Computed values

| formula | space group | system | theory | remark | result |
|---|---|---|---|---|---|
| Br6CdSbTl | P312 | (11-20) slab, 7.1-Å-thick slab | rev-vdW-DF2 | doubtful: it includes the strain energy of another functional's geometry | surface energy 0.17 J/m2 |
| MAX-phase CGaTi2 | - | Si incorporated on the C sublattice (Si_C), doped with 25% silicon | HSE06 | - | density of states within about 0.4 eV of the Fermi level 0.363 states/eV per atom |